{"compound": "HfRh₂Zn", "space_group": "No. 225", "method": "r2SCAN", "shear modulus [GPa]": 83.1, "Young's modulus [GPa]": 219, "Poisson ratio": 0.32, "density [g/cm³]": 12.4, "hydrostatic bulk modulus [GPa]": 201, "universal anisotropy index": 0.18}
{"compound": "FrNa₅P₂", "space_group": "No. 71", "method": "r2SCAN+SOC", "r2SCAN gap with the coupling [eV]": 0.31}
{"compound": "BaTaSbS₆", "space_group": "No. 149", "method": "r2SCAN+rVV10", "mean Bader charge (Ba) [e]": 1.58, "mean Bader charge (Ta) [e]": 2.26, "mean Bader charge (Sb) [e]": 1.78, "mean Bader charge (S) [e]": -0.94}
{"compound": "YZn₁₁Al", "space_group": "No. 12", "method": "r2SCAN", "bulk modulus [GPa]": 94}